We ran TASK on SnP$_2$S$_6$ (space group R3) and found that its theoretical direct–fundamental bandgap difference (TASK) is 0.00 eV.

When HoCo2B2 (space group I4/mmm, No. 139) is calculated with r2SCAN, the e-ph-limited resistivity at 300 K, minimised over current direction is 9.23 μΩ·cm, the ratio of the largest to the smallest principal resistivity is 1.58, the electrical resistivity due to phonon scattering at 77 K, calculated with Ziman's formula and the r2SCAN functional is 1.27 μΩ·cm, the phonon-limited (1/ρ)(dρ/dT) at T = 300 K from r2SCAN is 0.433 % per K, the Drude relaxation time at 300 K (r2SCAN) is 19.9 fs and the unscreened plasma frequency ω$_p$ from the r²SCAN functional is 4.49 eV.

We ran r2SCAN on MnBeB$_3$ (space group P2$_1$/m) and found that its G is 199 GPa and its E is 469 GPa.

We ran r2SCAN on ScZr$_2$Nb$_5$Cu$_4$ (space group P4/mmm) and found that its net magnetic moment μ is 0.00 μB per atom.